Task: estimate the r²SCAN molecular dynamics result for the recoil ejection of N from the surface of bare β-Mo2N(001) (kick along the outward normal to the N atom, which has 5 N-Mo bonds to the surface and is outermost, 1.44 nm² cell at 0 K, one trajectory after a recoil of 8.748 eV).
Answer: outward normal displacement of N at t = 5 fs 0.54 Å, outward normal displacement of N at t = 10.57 fs 1.07 Å, outward normal displacement of N at t = 16.21 fs 1.51 Å, outward normal displacement of N at t = 25.56 fs 2.03 Å, outward normal displacement of N at t = 39.62 fs 2.55 Å and outward normal displacement of N at t = 56.46 fs 3.01 Å